First-principles data

Formula, Space group, Case, Method, Remark, Result, measured
Mg2Si3O8, C2/m, "(110) surface, 9.4 Å film", HISS, -, ionization energy 9.20 eV, -
trigonal Ge2LaNi2Ti, P-3m1, -, r2SCAN, -, lattice parameter along the a axis 4.109 Å; c lattice constant 7.103 Å; crystal density 7.184 g cm⁻³; ⟨d_NN⟩ 2.563 Å; minimum atomic pair distance r_min 2.402 Å, -
trigonal Co2Ni7(11-20), P-31m, 6.4 Å thick film, PBEsol, -, work function 4.87 eV, -
orthorhombic HfPtSi2(0 1 0), Pmn21, 17.1 Å thick film, LDA, -, work function 4.09 eV, -
tetragonal AgCa2Y, P4mm, -, r2SCAN, -, average volume per atom 32.4 A^3/atom, -
Zr3TiVGe3, P-31m, "Sb substituting for Ge, 1 in 12", r2SCAN, -, "lattice parameter along the a axis 7.859 Å; c lattice constant 5.339 Å; doped-site bond distance d_avg, averaged over the 11 nearest neighbours 2.897 Å; relative change in volume per atom 1.280 %", -
monoclinic CaCr2O6, C2/m, "substitutional Sc on the Ca site, substituted fraction x = 1/4", mTASK, -, net magnetic moment of the simulation cell (spin only) 9 Bohr magnetons; highest spin magnetic moment among all atomic sites 1.616 Bohr magnetons, -
InGaPAs, Pmm2, "(010) surface, 10.2 Å film", HSE06, -, specific surface energy 0.64 J m⁻², -
tetragonal GeNdSc(0 0 1), I4/mmm, 7.9 Å thick film, r2SCAN, -, magnetic moment 1.32 μB per atom, -
monoclinic Ge2SSb4Te7, Cm, "neutral missing Te atom (site 3 of 7), 42-atom supercell, elemental reference states", mBEEF, doubtful: it includes the strain energy of another functional's geometry, ΔE_f 1.08 eV, -
MgCdS2, P-4m2, -, HSE06, -, "G_Hill 19.79 GPa; modulus of elasticity (Hill average) 53.43 GPa; formation energy referenced to the F-43m phases of CdS and MgS 0.382 meV per atom; ν_H 0.350; v_L (polycrystal) 4.969 km/s; speed of sound (shear waves, polycrystal) 2.389 km/s", -
tetragonal CrPt6Y, P4/mmm, "neutral missing Pt atom (next to 4 Cr and 8 Pt), cell size N_atoms = 32", r2SCAN, -, "avg. 1NN radial relaxation around the defect (+ outward, − inward) -0.064 Å; maximum atomic displacement in the host lattice 0.080 Å", -
NbIrCo2, P4/mmm, "Ni substituting for Co, 1 in 16", PBEsol, -, substitution energy E_sub -0.11 eV, -
hexagonal AuCuGa2O4(11-20), P-6m2, 6.0 Å thick film, PBEsol, -, ionization energy 4.76 eV, -
tetragonal B2Nb3(1 0 1), P4/mbm, 5.8 Å thick film, HISS, -, theoretical bandgap 0.00 eV, "bulk B2Nb3 (P4/mbm): band gap = 0 eV (metallic, no gap)"
orthorhombic CNNbZr, Pmm2, "substitutional O on the N site (next to 4 Nb and 2 Zr), substituted fraction x = 1/8", r2SCAN, -, substitution energy E_sub -1.79 eV, -
NiSO4, Cmcm, "neutral Ni interstitial, 36-atom cell, from the pure elements", PBEsol, not the ground state, ΔE_f 2.41 eV, -
trigonal AsTe2(11-20), P-3m1, 14.5 Å thick film, HLE17, -, work function 5.96 eV, -
monoclinic Ag2Au2LaLi3, C2/m, -, PET-MAD-S 1.6 (machine-learned potential), -, formation energy referenced to the R-3m phases of Li3LaAg4 and Li3LaAu4 -43.47 meV per atom, -
monoclinic AsSc3Te(1 0 0), P21/m, 12.8 Å thick film, r²SCAN+SOC, -, "near-Fermi-level density of states (DOS, window half-width ≈ 0.2 eV) 0.916 states/eV per atom", -
SSb4Te5, -, "substitutional Bi on the Te site (site 3 of 3) in a sheet, substituted fraction x = 1/10", HSE06, -, theoretical occupied-unoccupied gap 0.000 eV, -
FeNi2, Cmcm, "(001) surface, 7.0 Å film", HISS, "doubtful: the cells may be in different spin or electronic states, so their differences needn't come from the stated change", work function 4.02 eV, -
PtPdSi, P4/nmm, "neutral Pd vacancy, 24-atom cell, from the pure elements", HSE06, doubtful: it includes the strain energy of another functional's geometry, ΔE_f 2.05 eV, -
hexagonal Au2Nb, P6/mmm, -, TASK, -, "near-Fermi-level density of states (DOS, window half-width ≈ 0.4 eV) 0.315 states/eV per atom", -
rhombohedral C3N4Ti7, R-3m, "substitutional Zr on the Ti site (site 2 of 4), doped with 4.76% zirconium", r²SCAN+D3(BJ), -, "near-Fermi-level density of states (DOS, window half-width ≈ 0.4 eV) 0.316 states/eV per atom", -
hexagonal CGaV2(10-10), P63/mmc, 12.6 Å thick film, MS1, -, theoretical bandgap 0.00 eV, -
trigonal As2Ga3In3Sb4, P3m1, "substitutional Al on the In site (site 1 of 3), substituted fraction x = 1/9", MACE-MPA-0 (machine-learned potential), -, substitution energy E_sub -0.28 eV, -
tetragonal Au5GeZn4(1 0 1), P4/mmm, 12.5 Å thick film, HSE06, -, "near-Fermi-level density of states (DOS, window half-width ≈ 0.2 eV) 0.217 states/eV per atom", -
rhombohedral C4HfTa2W, R3m, -, PBEsol, -, "near-Fermi-level density of states (DOS, window half-width ≈ 0.4 eV) 0.306 states/eV per atom", -
monoclinic BeCd2MgTe4, Cm, -, PET-OMat-S (machine-learned potential), -, average volume per atom 32.1 A^3/atom, -
hexagonal AuCu2, P63/mmc, "substitutional Ag on the Au site, doped with 25% silver", HISS, -, "near-Fermi-level density of states (DOS, window half-width ≈ 0.4 eV) 0.221 states/eV per atom", -
ScOF, P41212, "Se substituting for O, 1 in 16", HSE06, -, theoretical largest energy gap near the Fermi level 4.687 eV; theoretical occupied-unoccupied gap 4.687 eV, -